Computed values

Task: estimate the r2SCAN+rVV10 result for a slab model of the orthorhombic Pca21 HfO2 (011) surface (free-standing, 12 cation layers) (c as polar axis, positive polar surface functionalized with OH⁻ and negative one with H⁺, areal density 1 per 37 Å² each) (remark: not checked against measurements).
Answer: change from the bulk in the spacing between cation layers 1 and 2 (counted from the polarization's positive face) -22.2 %, change from the bulk in the spacing between cation layers 2 and 3 (counted from the polarization's positive face) 10.7 %, change from the bulk in the spacing between cation layers 3 and 4 (counted from the polarization's positive face) -2.9 %, change from the bulk in the spacing between cation layers 4 and 5 (counted from the polarization's positive face) 1.7 %, change from the bulk in the spacing between cation layers 5 and 6 (counted from the polarization's positive face) -0.9 % and change from the bulk in the spacing between cation layers 6 and 7 (counted from the polarization's positive face) 0.4 %

Task: estimate the RPBE result for pseudomorphic Rh on Fe(110) (remark: the same calculation in r2SCAN+rVV10 missed its lab check on wetting; a layer relaxed to another structure in this method).
Answer: energy per atom to bury the first monolayer under the substrate's top layer 0.32 eV

Q: What does transition-state theory on r2SCAN+rVV10 give for the reaction Mo(PhEt)2 → C16H19Mo* + H* (by C-H scission; Mo(PhEt)2 = bis(ethylbenzene)molybdenum) at a full inhibitor layer of butylphosphonic acid (bound by BuPO3H2 → PC4H10O3* + ½ H2; 5.4 per nm²) on clean W(110) (1.48 nm² supercell, gas pressure 10 Pa) (remark: not checked against measurements; from a constrained structure, not a true saddle; with estimated vibrations)?
A: The log10 of the prefactor of the reaction from the adsorbed state in s⁻¹ (250 °C) is 11.6 and the log10 of the rate constant of the reaction from the adsorbed state in s⁻¹ (250 °C) is -53.8.

Q: What does r2SCAN ΔSCF on r2SCAN+rVV10 geometries give for a surface Mo atom (bonded to 10 Mo, and to C of the adsorbate; level with the adsorbate-free surface's top heavy atom; one of 2 alike) beside intact adsorbed benzene on bare Mo(110) (coverage 0.89 per nm²) (remark: its lab check passed, but had no case like this)?
A: The core-level Mo 3d5/2 binding energy (from the Fermi level, calibrated to one measured line) is 227.69 eV, the core-level Mo 3d5/2 binding-energy shift (relative to the substrate's own line) is -0.21 eV, the initial-state part of the Mo 3d5/2 shift (relative to the substrate's own line) is -0.10 eV and the final-state (screening) part of the Mo 3d5/2 shift (relative to the substrate's own line) is -0.11 eV.

Q: What does ωB97M-V/C-PCM//B3LYP-D4 give for the aqueous cleavage of the Ge-Ge bond of GeH(OH)2-GeH3 (a cluster model of germanium) by OH⁻ (3 further explicit waters, etchant at 1 mol/L, associative path) (remark: this method missed its lab check; ωB97M-V's barriers for Ge and SiGe are far above those from measured etch rates)?
A: The Gibbs energy barrier at 25 °C (largest rise from the reactants or any minimum reached first) is 60.3 kJ/mol and the log10 of the Eyring rate per bond in s⁻¹ (25 °C, 1 mol/L of etchant) is 2.2.

Task: estimate the r²SCAN result for amorphous In-Nb-O (In:Nb = 5:1) (remark: a learned potential made the glass; not checked against measurements; sensitive to soft modes).
Answer: ionic part of the static dielectric constant 15.0

Q: What does r2SCAN+rVV10 give for bis(ethylcyclopentadienyl)ruthenium adsorbed on a full inhibitor layer of acetylacetone (enol) (bound by Hacac + OH* → C5H7O2* + H2O; 2.0 per nm²), less one molecule per cell, on a-TiO2 (4.1 OH/nm²) (in-plane cell area 1.46 nm²) (remark: one patch of a glass that a learned potential made)?
A: The shortest distance from the molecule's C to the surface's H is 2.37 Å, the height of the precursor's Ru above the undisturbed layer's top heavy atom is -0.1 Å and the net Bader charge of the adsorbed molecule is 0.03 e.

Q: What does rev-vdW-DF2 give for an ordered monolayer of the carboxylic acid C7H6O2 (R-COOH → RCOO* + ½ H2, R = phenyl) on bare Cu(111) (4.55 molecules per nm², 2 per cell) (remark: this kind of calculation missed its lab check)?
A: The monolayer thickness (from the uncoated surface's top atom to the molecules', not counting H) is 6.9 Å.

Task: estimate the GGA-PBEsol result for silicon hopping between interstitial positions in CuAu-I ordered In0.5Ga0.5As (an ordered alloy, path: the lowest for long-range travel within one plane, charge +2) (remark: a rival form or path lies close; not checked against measurements).
Answer: lowest principal value of the saddle's elastic dipole less the ground state's orientation average (positive if it expands the crystal) -3.3 eV, middle principal value of the saddle's elastic dipole less the ground state's orientation average (positive if it expands the crystal) -1.5 eV and highest principal value of the saddle's elastic dipole less the ground state's orientation average (positive if it expands the crystal) 10.1 eV

Q: What does PBEsol ΔSCF on r2SCAN+rVV10 geometries give for a surface Al atom (bonded to 6 Ru and 3 Al, and to O of the adsorbate; 0.1 Å above the adsorbate-free surface's top heavy atom) beside intact adsorbed EtCOOH on bare RuAl (110) substrate (surface coverage 1.00 nm⁻²) (remark: its lab check passed, but had no case like this; its calibration, in a metal, may not carry over)?
A: The core-level Al 2p3/2 binding energy (from the Fermi level, calibrated to one measured line) is 72.32 eV.

Q: What does rev-vdW-DF2 give for AlF* dissociation to Al* and F* on the Rh(211) surface (remark: this method puts whole depositions too far uphill)?
A: The reaction energy (each species adsorbed separately) is 1.23 eV.

Q: What does B3LYP-D4/C-PCM with no outer waters give for aqueous [Cu(CH5N)(H2O)5]²⁺ (octahedral, doublet, ligand bound by 1 amine N; ligand, in any protonation state: methylamine)?
A: The bond length from Cu to the ligand's amine N is 1.985 Å, the shortest bond length from Cu to water is 2.030 Å and the longest bond length from Cu to water is 2.311 Å.

Task: estimate the r2SCAN-D4/SMD//B3LYP-D4 result for HF-mediated Ga–P bond scission in the GaP model cluster Ga(OH)2(H2O)-PH2 in water (explicit solvation by 2 further H2O, 1 mol dm⁻³ etchant, mechanism in which the metal first coordinates the new ligand) (remark: this method missed its lab check; the change with temperature is unreliable; the metal has fewer neighbors than in many solids, so may react far more easily than its film; the metal may hold too few waters; ωB97M-V's barriers on metals are below measured ones).
Answer: log10 of the Eyring rate per bond in s⁻¹ (80 °C, 1 mol/L of etchant) 4.8

Task: estimate the DD-r2SCAN result for the Sc_Ga-Vac_N associate in GaN (spin magnetic moments of 1 and 2 μB in charge states 0 and -1, respectively) (remark: the spin is unsure).
Answer: mass-weighted displacement ΔQ between the charge states (0/-1) 2.20 amu^½ Å and largest displacement of an atom between the charge states (0/-1) 0.13 Å

Q: What does HSE06 give for a C dangling bond (backed by three Si) with added F near the interface of SiO2 on the polar faces of 4H-SiC (0.9 Å into the 4H-SiC from interface 2, the C face, (000-1), of 4H-SiC against SiO2) (remark: one site in one model; the site was built around H, so may be tight; a lower structure may be missing; not checked against measurements)?
A: The binding energy (positive if bound) relative to interstitial F 7.3 Å into the 4H-SiC (Fermi level at the VBM of 4H-SiC) is 3.59 eV, the binding energy (positive if bound) relative to interstitial F 7.3 Å into the 4H-SiC (Fermi level at mid-gap of 4H-SiC) is 4.22 eV and the binding energy (positive if bound) relative to interstitial F 7.3 Å into the 4H-SiC (Fermi level at the CBM of 4H-SiC) is 1.36 eV.

Task: estimate the RPBE//r2SCAN+rVV10 result for the etch step (*O)2(*S)SiF + HF(g) + HF(g) → (*O)(*S)SiF2 + *OH + HF(g) (HF breaking the Si-O back bond, with a second HF as the proton's relay; S in place of one of the site's O neighbours) on α-cristobalite SiO2(101) with 4.9 single silanols per nm² (1.63 nm² cell) (remark: r2SCAN+rVV10 missed its lab check on barriers; a higher saddle may lie on the way).
Answer: activation barrier (from the adsorbed state) 1.86 eV, transition-state energy (relative to the separated reactants) 1.20 eV and reverse barrier (from the adsorbed products) 1.07 eV